- beta-Sr2SiO4 (space group P21/c), Ag substituting for Sr (8-fold site), 1 in 8: PBEsol+SOC total magnetization of the cell 0.994 μB, largest on-site spin moment 0.382 μB, maximum absolute site-resolved orbital moment m_orb 0.048 μB
- Pb₃O₄ (trilead tetraoxide) (space group Pbam), As(Pb) defect (site 1 of 2), 1/12 substitution: rev-vdW-DF2 (remark: doubtful) total magnetization of the cell 0.331 μB, largest on-site spin moment 0.069 μB
- Hf3Mn8Al (space group P3m1), neutral Hf vacancy (next to 4 Hf and 12 Mn), 36-atom cell: DFT (LDA) (remark: doubtful) total magnetization of the cell 0.007 μB
- Mg₂CdHgTe₄ (space group P3m1), Bi(Hg) defect, 1/4 substitution: WC (remark: doubtful: the moment doesn't fit the electron count, so bands are partly filled on this k-mesh) total magnetization of the cell 0.667 μB, largest on-site spin moment 0.354 μB